Simulation summary

clean Rh(111), surface Rh atom (bonded to 9 Rh, and to F of the adsorbate; 0.1 Å above the adsorbate-free surface's top heavy atom; one of 3 alike) beside intact adsorbed TiF4, surface coverage 1.01 nm⁻²
functional: PBEsol ΔSCF on r2SCAN+rVV10 geometries
remark: its lab check passed, but had no case like this
binding energy E_b of the rhodium 3d5/2 level with respect to the Fermi energy after calibration to one experimental line: 306.96 eV
Rh 3d5/2 chemical shift referenced to the substrate's own Rh 3d5/2 line: -0.26 eV